| formula | functional | remark | C interstitial migration barrier along [001] [eV] | C interstitial migration barrier along [15̄0] [eV] |
|---|---|---|---|---|
| C diffusion along the Σ13 (510)[001] symmetric tilt grain boundary in fcc Cu | RPBE | the same calculation in r2SCAN missed its lab check | 0.53 | 1.24 |